First-principles data

compound	symmetry	system	theory	remark	result
WNbS$_{4}$	Pm	-	PBE	-	electronic density of states near the Fermi level (within about 0.4 eV) 0.365 states/eV per atom
LiFeAs	P4/nmm	Zn substituting for Li, 12.5% Zn	PBE	doubtful	electronic density of states near the Fermi level (within about 0.4 eV) 0.597 states/eV per atom; spin polarisation near the Fermi level -13.64 %; total spin moment m$_{s}$ of the cell 2.915 μB; largest on-site spin moment 1.296 μB
AlCuRu$_{2}$	Pmn2$_{1}$	-	LDA	-	electronic density of states near the Fermi level (within about 0.4 eV) 0.949 states/eV per atom
Ti2AlN3	P-1	-	revTPSS	-	electronic density of states near the Fermi level (within about 0.4 eV) 0.262 states/eV per atom
TaSiC$_{2}$	P6$_{3}$mc	point defect $\mathrm{Al_{Si}}$, 1 out of 8	PBE	-	electronic density of states near the Fermi level (within about 0.4 eV) 0.316 states/eV per atom
NiAs-type SnAu	-	point defect $\mathrm{Ge_{Sn}}$, 1 out of 16	PBEsol	doubtful	electronic density of states near the Fermi level (within about 0.4 eV) 0.318 states/eV per atom
NbTa$_{6}$C$_{7}$	Immm	-	vdW-DF-cx	-	electronic density of states near the Fermi level (within about 0.4 eV) 0.325 states/eV per atom
TaMoS3Se	P3m1	neutral Se-on-Mo antisite, 24-atom cell	PBE	-	electronic density of states near the Fermi level (within about 0.4 eV) 0.481 states/eV per atom